DFT results

According to HSE06 on r2SCAN geometries, the nearest metal to an H on metal at an O vacancy holding two H (charge 0) in amorphous InGaZnO_x (In/Ga/Zn molar ratio 1/1/2) (remark: such values missed their lab check; a learned potential made the glass; some sites include a lasting rearrangement of the glass) has a mean abs(C_Q) of ⁶⁷Zn for 4 sites with Zn as that atom of 19.3 MHz, a lower end of the range of ⁶⁷Zn C_Q magnitudes across 4 sites occupied by zinc of 13.2 MHz, a highest absolute value of C_Q(⁶⁷Zn) across 4 Zn-occupied sites of 34.0 MHz and a site-to-site variation in the absolute ⁶⁷Zn quadrupole coupling constant C_Q (1σ, 4 zinc sites) of 9.9 MHz. According to r2SCAN+rVV10, an R-type WSe$_{2}$ homobilayer switching from AbA BcB to AbA CaC stacking by interlayer sliding (+1% equibiaxial strain, bottom-up stacking notation, uppercase anions) (remark: this method missed its lab check) has a shear DW width (FK model) of 4.26 nm. According to HSE06+rVV10 on r2SCAN+rVV10 geometries, single K atom on freestanding monolayer 1H-WS$_{2}$ with one W and its six coordinating S atoms removed (remark: not checked against measurements; the empty opening is metastable; leaving the opening costs more) has a cross-layer diffusion barrier starting at the landing site of 1.34 eV. According to HSE06 on r2SCAN+rVV10 geometries, wurtzite-type AlN with indium on 25% of the cation sites, filling adjoining basal planes sequentially (unstressed, Al$_{36}$In$_{12}$N$_{48}$ simulation cell, collective (uniform) polarization switching through a layered hexagonal intermediate structure) has a calculated bandgap energy (at the transition state) of 3.53 eV. According to rev-vdW-DF2, CO on the (111) surface of rhodium precovered with 9.9 oxygen atoms per nm² (1.01 nm² of surface per periodic cell) (remark: the layer rearranges into a higher form than its reference, and a lower one may exist; the search may have missed a lower arrangement of the layer) has a net Bader charge of the adsorbate of -0.02 e, a ΔΦ$_{ads}$ of -0.05 eV and an ω$_{max}$ of the adsorbate (harmonic) of 2035 cm⁻¹. At the r2SCAN level, interstitial C in β-Ga$_{2}$O$_{3}$ (at the energy minimum of the migration path) (remark: not checked against measurements) shows a minimum principal component of the elastic dipole tensor for q = 0 (positive = expansive) of 9.1 eV, a median of the three elastic dipole tensor eigenvalues for the defect with charge 0 (positive when the crystal tends to expand) of 13.2 eV and an elastic dipole tensor, max. principal value (q = 0, > 0 for expansion) of 23.7 eV. At the ωB97X-D3(BJ) level, gaseous NbF4⁺ (singlet, cation of: niobium tetrafluoride) shows a center-to-ligand Nb-F separation of 1.786 Å, a smallest F–Nb–F bond angle of 109 ° and a maximum F–Nb–F valence angle of 110 °. According to r2SCAN, an excess Cu atom in non-crystalline Ge$_{2}$As$_{3}$Se$_{5}$ (charge +1, Fermi level at the gap centre, ⟨lowest-energy site⟩ averaged over the simulation cells) (remark: not checked against measurements; a learned potential made the glass; the guest binds to a flaw of the glass in some cells) has a solution energy referenced to bulk Cu of 0.11 eV and an E$_{sol}$ vs. isolated Cu atom of -3.78 eV. At the LAK + Boltzmann transport with a constant mean free path level, L21 CuNi$_{2}$Sb (geometry optimized at the r²SCAN level) (remark: not checked against measurements; the lattice has imaginary phonons at 295 K in one or more functionals) shows a transverse orbital magnetoresistance Δρ/ρ at Bλ = 100 T nm (averaged over three axes) of 0.50 %, a transverse orbital magnetoresistance Δρ/ρ at Bλ = 1000 T nm (averaged over three axes) of 14 %, an orbital Δρ$_{∥}$/ρ$_{0}$ averaged over three axes at Bℓ = 100 T·nm of 0.17 % and an orbital Δρ$_{∥}$/ρ$_{0}$ averaged over three axes at Bℓ = 1000 T·nm of 6.5 %. At the ωB97M-V//r2SCAN+rVV10 level, the reaction Sn* + F* + SiH4(g) → SnH* + SiH3F(g) at a top Sn atom (originally bonded to 5 O and 1 F) on rutile-structured SnO$_{2}$(110) after surface fluorination to 9.3 F/nm² (simulation cell with a 1.29 nm² cross-section parallel to the surface) (remark: not checked against measurements; a state may be metastable; sensitive to the slab's thickness) shows a reaction energy of ligand uptake of -0.77 eV. At the r2SCAN+rVV10 level, the reaction H2(g) + Cl* → H* + HCl(g) (exchange with a surface group; the two bonds swap partners) at a surface Si atom on otherwise H-covered 4H-SiC(0001) (a neighbouring Si bears H, 0.98 nm² cell) (remark: not checked against measurements) shows an activation barrier from the adsorbed state of 2.59 eV, an apparent activation energy (TS relative to the separated reactants) of 2.56 eV and a reverse barrier height with respect to the products in their adsorbed state of 1.67 eV. At the HSE06 on r2SCAN geometries level, an O atom (bonded to 3 In and 1 Zn; 3.76 Å from the defect) at interstitial H (charge +1; as a hydroxyl; nearest metals In at 2.6 Å, In at 2.7 Å, Zn at 2.7 Å, Zn at 2.8 Å and Zn at 3.0 Å) in amorphous InGaZnO_x (In/Ga/Zn molar ratio 2/1/2) (remark: such values missed their lab check; a learned potential made the glass) shows a ¹⁷O quadrupolar coupling constant C_Q of -1.68 MHz. At the RPBE//rev-vdW-DF2 level, the reaction AlH2(Me-amd)* → AlH2* + Me-amd* on Al-terminated θ-CuAl2(001) (Me-amd: N,N'-dimethylacetamidinate) (remark: DFT didn't follow the whole path) shows a transition-state energy relative to the adsorbed reactant of 0.31 eV and an E$_{a}$,app (from the gas-phase reactant) of -0.34 eV. According to HISS, interstitial O in alpha-Al$_{2}$O$_{3}$ (No. 167) (spin magnetic moments of 1 and 0 μB in charge states -1 and -2, respectively) (remark: one charge is never the lowest (negative U); such barriers missed their lab check, and real ones can be far lower) has a classical e⁻ capture barrier (CCD curve crossing, q$_{initial}$ = -1) of 0.39 eV, a Marcus barrier for conduction-band electron capture by the -1 charge state of 0.33 eV and a Marcus barrier for hole capture in charge state -2 of 0.12 eV. According to ωB97M-V/SMD//B3LYP-D4, the first transition state in the aqueous oxidation of the Si-Si bond of Si(BH3⁻)(SiH3)(OH)-SiH3 (a cluster model of silicon with boron) by HO2⁻ (3 further explicit waters, etchant at 1 mol/L, multistep oxidation; at this point: Si-O forms) (remark: continuum solvation is poor at so high a charge) has a Si(central)–Si(leaving) Wiberg index of 0.93, an IAO net charge q(Si) of the central atom of 0.64 e and a net atomic charge of the leaving Si from IAO population analysis of 0.37 e. According to HSE06, a missing O atom adjacent to interstitial H in monoclinic HfO$_{2}$ (ground-state structure at each charge state q) (remark: the supercell may bias an open shell's anisotropy; not checked against measurements) has a strain derivative of the defect formation energy, dE_f/dε, for biaxial tension in the (001) plane, q = -2, E$_{F}$ at the VBM of -151 meV/% and a strain derivative of the defect formation energy under uniaxial tension along [100], charge state -2, Fermi level at the VBM of -106 meV/%. At the r2SCAN+rVV10 level, rock-salt AlN co-doped with 12.5 at.% Zn and 12.5 at.% Si (cation basis) (0 GPa, Al$_{36}$Zn$_{6}$Si$_{6}$N$_{48}$ quasirandom supercell, single configuration) shows an effective coordination number of nitrogen of 5.8 and a mean bond length of nitrogen atoms of 2.015 Å. At the transition-state theory on HSE06-D3(BJ)//r2SCAN+rVV10 level, the reaction NH2* + aniline → NHPh* + NH3 on NH$_{2}$/NH-terminated amorphous Si$_{3}$N$_{4}$ (4.3 NH$_{2}$/nm², 4.3 NH/nm²) (10 Pa gas pressure, 1.16 nm² cell) (remark: r2SCAN+rVV10 missed its lab check on sticking probabilities; its edge-sharing tetrahedra may be unusually reactive; one patch of a glass that a learned potential made; the adsorbed and transition states count from slightly different forms of the surface; the slab has a lower form; with estimated vibrations) shows a log₁₀ of the net reaction rate per surface site (s⁻¹) at 150 °C, side reactions ignored of -11.9, a log₁₀ of the net reaction rate per surface site (s⁻¹) at 250 °C, side reactions ignored of -9.9, a log₁₀ of the net reaction rate per surface site (s⁻¹) at 350 °C, side reactions ignored of -8.5 and a log₁₀ of the net reaction rate per surface site (s⁻¹) at 450 °C, side reactions ignored of -7.5. According to r2SCAN+rVV10, Gd,Sc-codoped t-Hf$_{0.5}$Zr$_{0.5}$O$_{2}$ (P42/nmc) with 6.25% Gd and 6.25% Sc on the cation sublattice and 3.12% of O sites vacant for charge compensation (0 GPa, Hf$_{14}$Zr$_{14}$Gd$_{2}$Sc$_{2}$O$_{62}$ quasirandom supercell, single configuration) has an average QTAIM atomic charge of Gd of 2.22 e, an average QTAIM atomic charge of Hf of 2.73 e, an average QTAIM atomic charge of Zr of 2.69 e, an average QTAIM atomic charge of Sc of 2.13 e and an average QTAIM atomic charge of O of -1.36 e. At the r2SCAN level, a missing Zr atom adjacent to interstitial H in monoclinic ZrO$_{2}$ (No. 14) (charge -3, atom: O with 3 Zr at 2.04 to 2.17 Å, 2.4 Å from the defect) shows a ground-state Bader charge of O of -1.30 e and a shift in the QTAIM atomic charge of O from its value in the defect-free crystal of 0.06 e. At the rev-vdW-DF2//r2SCAN+rVV10 level, tBuCOOH adsorbed on amorphous SiO2 with 4.1 Si-CH3 per nm² (coverage 0.69 per nm², reacted: C6H13O2 (with CH3 from the surface, on Si)) (remark: not checked against measurements; one small patch, and a learned potential made the glass; other products may be lower) shows a reactive adsorption energy E$_{ads}$ vs. gas-phase adsorbate (more negative = stronger binding) of -0.92 eV. According to ωB97M-V/SMD//B3LYP-D4, the aqueous cleavage of the Ge-Si bond of GeH2(SiH3)-SiH3 (a cluster model of SiGe) by water (helped by NH3) (3 further explicit waters, etchant at 1 mol/L, direct path with no adduct) (remark: this method missed its lab check) has a relative electronic energy of the pre-reactive complex (separated reactants set to zero) of -24.1 kJ/mol, an E$_{el}$(INT, bond broken, new group on the center) − E$_{el}$(separated reactants) of 90.8 kJ/mol, a ΔE(TS2, H transfer) relative to separated reactants of 112.2 kJ/mol and an E$_{el}$(product complex) − E$_{el}$(separated reactants) of -11.8 kJ/mol. According to transition-state theory with Eckart tunneling on r2SCAN-D4//ωB97X-D3(BJ), the gas-phase reaction HfCpCl3 + cyclo[NHSiH2NHSiH2] → Hf(cyclo[NSiH2NHSiH2])Cl3 + CpH (second reactant: a molecular model of a silazane ring of two Si; surface modeled: silicon nitride) (remark: not checked against measurements; a structure keeps a stray imaginary mode) has a decadic logarithm of the reaction rate constant in cm³ per molecule per second at 100 °C in the high-pressure limit of -28.6, a decadic logarithm of the reaction rate constant in cm³ per molecule per second at 200 °C in the high-pressure limit of -26.0, a decadic logarithm of the reaction rate constant in cm³ per molecule per second at 300 °C in the high-pressure limit of -24.2 and a decadic logarithm of the reaction rate constant in cm³ per molecule per second at 400 °C in the high-pressure limit of -22.9. At the B2GP-PLYP-D3(BJ)//ωB97X-D3(BJ) level, the gas-phase dissociative ionization e⁻ + SbOBr3 → SbBr3⁺ + O + 2 e⁻ (remark: not checked against measurements) shows a thermochemical threshold at 0 K of 12.05 eV. According to transition-state theory on r2SCAN+rVV10, a single Au adatom on monolayer MoS$_{2}$ (remark: this method missed its lab check on barriers; the prefactor is assumed, and may be tenfold off; only a scale, as the barrier is under 3 kT) has a single-path hopping rate in the most favourable direction at 100 °C of 6.9e+11 s⁻¹, a single-path hopping rate in the most favourable direction at 250 °C of 1.9e+12 s⁻¹ and a single-path hopping rate in the most favourable direction at 400 °C of 3.7e+12 s⁻¹. According to HSE06 (partly with r2SCAN force constants) + T-matrix and Boltzmann transport, Al on Mg's site in MgO (Fm-3m) (charge +1, no free-carrier scattering, 1e20 defects/cm³) (remark: the same calculation in r2SCAN missed its lab check on dopants that give free carriers) has a phonon thermal conductivity at room temperature with the defect's mass mismatch but unchanged force constants of 54.7 W/(m K). According to RPBE on rescaled r2SCAN geometries, a freestanding (110) thin film (t = 0.61 nm) of AlNi (No. 221) (3 atomic layers thick, top surface covered by an ordered fluorine overlayer at 8.6 atoms nm⁻², T = 300 K, current ∥ [001]) (remark: not checked against measurements) has a ballistic conductance per unit width G/W of 6.54 G₀/nm, a specific ballistic conductance G$_{b}$/A of 0.819 ×10¹⁵ S/m², a ballistic conductance per unit area relative to bulk of 0.848, a σ/σ$_{bulk}$ in the constant relaxation time approximation with τ = τ$_{bulk}$ of 0.493 and a ballistic conductance normalized to the clean-film value in the same crystallographic direction of 0.708. At the a collision-limit estimate on PBE0-D3(BJ) level, the gas-phase reaction SbMe2Cl → SbMe2 + Cl (remark: not checked against measurements) shows a log10 of an upper bound on the high-pressure rate constant in s⁻¹ at 200 °C of -21.8, a log10 of an upper bound on the high-pressure rate constant in s⁻¹ at 300 °C of -15.1 and a log10 of an upper bound on the high-pressure rate constant in s⁻¹ at 400 °C of -10.5. At the ωB97M-V//ωB97X-D3(BJ) level, the gas-phase silylation Ir(acac)(CO)2 + SiHCl3 → Ir(SiCl3)(CO)2 + Hacac (Hacac: acetylacetone (enol), acac: acetylacetonate) (remark: not checked against measurements) shows a reaction enthalpy ΔH$_{r}$ (298 K) of 102.0 kJ/mol, a ΔG$_{r}$ at 1 bar and 100 °C of 90.4 kJ/mol, a ΔG$_{r}$ at 1 bar and 200 °C of 87.7 kJ/mol, a ΔG$_{r}$ at 1 bar and 300 °C of 85.0 kJ/mol and a ΔG$_{r}$ at 1 bar and 400 °C of 82.4 kJ/mol. According to PBE0-D3(BJ)//ωB97X-D3(BJ), the gas-phase dissociative ionization e⁻ + SiCpH → SiH + Cp⁺ + 2 e⁻ (remark: not checked against measurements) has a thermochemical threshold at 0 K of 11.37 eV. At the LC-ωPBE-D3(BJ)/SMD//B3LYP-D4 level, the aqueous cleavage of the Si-O bond of Si(OH)2-O in the ring Si(OH)2O(SiH2O) (a cluster model of strained SiO2) by water (in pure water, 3 extra waters treated explicitly, associative pathway other than the most favorable one found) (remark: this method missed its lab check) shows a Gibbs free energy barrier at 25 °C (largest rise from the reactants or any preceding minimum) of 31.4 kJ/mol. At the PBE0-D3(BJ) on r2SCAN+rVV10 geometries level, the reaction Si-CH3 + NH3 → Si-NH2 + CH4 of one molecule with one Si-CH3 bond in Si$_{27}$C$_{18}$O$_{45}$H$_{54}$ supercell representing low-k OSG (SiCOH) with 2 terminal methyls per 3 Si (single typical site: bond length 1.83 Å, Si under attack with 3 O and 1 C neighbors, departing C with 3 H and 1 Si neighbors and angles to the bond of 108°, 111° and 113°) (remark: the glass is a bond-switching model) shows a calculated gamma-point energy gap of the simulation cell before exposure to the molecule of 7.97 eV, a calculated E$_{g}$ (supercell, Γ, pre-reaction complex) of 6.86 eV, a calculated transition-state band gap at Γ of 6.74 eV and a calculated HOMO–LUMO gap of the product cell at Γ of 7.10 eV.